gaseous Pd(CO)⁻ (doublet, anion of: carbonylpalladium) was studied in ωB97X-D3(BJ), where its r(Pd-C) equals 1.834 Å.

Within ωB97X-D3(BJ), gaseous Pd(CO)3⁻ (doublet, anion of: tricarbonylpalladium) is found to have a centre-to-ligand Pd–C distance of 1.935 Å and a carbon–palladium–carbon angle of 120 degrees.

gaseous PdMe⁺ (singlet, cation of: methylpalladium) was studied in ωB97X-D3(BJ), where its r(Pd-C) equals 1.953 Å.

gaseous PdMe (name: methylpalladium) was studied in ωB97X-D3(BJ), where its r(Pd-C) equals 2.005 Å.

Within ωB97X-D3(BJ), gaseous PdMe2⁺ (doublet, cation of: dimethylpalladium) is found to have a centre-to-ligand Pd–C distance of 1.999 Å and a carbon–palladium–carbon angle of 91 degrees.